reaction Ru(EtCp)(dmpd)* → Ru(dmpd)* + (EtCp)* on Ru(0001), dmpd: 2,4-dimethylpentadienyl by harmonic transition-state theory on optB88-vdW//rev-vdW-DF2 (remark: the same calculation in rev-vdW-DF2 missed its lab check on barriers; a lower path, on which other bonds change too, may exist; DFT didn't follow the whole path; the saddle is mainly another motion than the bond's breaking) -> log10 of the backward rate constant in s⁻¹ (300 °C, per site at unit coverages) -15.9, log10 of the reaction probability per collision from the gas (300 °C) -0.2
surface-hydroxylated m-HfO2(-111) (2.3 OH_t and 2.3 OH_br per nm²), S atom (bonded to 2 C, and to Hf of the surface) of intact adsorbed thiophene, surface coverage 0.76 nm⁻² by r2SCAN+rVV10 -> bond length S-C 1.72 Å, bond length S-Hf (to the surface) 2.92 Å, height above the adsorbate-free surface's top heavy atom 1.2 Å